Q: What does RPBE give for Bi diffusion along the coincidence interface of Cu(111) with N-terminated TiN(111) (matched at 4:3 surface cells, rotated by 30°, TiN strained by -2.4% and -2.4%) (remark: the same calculation in r2SCAN missed its lab check; an idealized interface)?
A: The migration energy of the substitutional bismuth–copper vacancy complex along [1̄01] is 1.09 eV and the migration energy of the substitutional bismuth–copper vacancy complex along [12̄1] is 1.09 eV.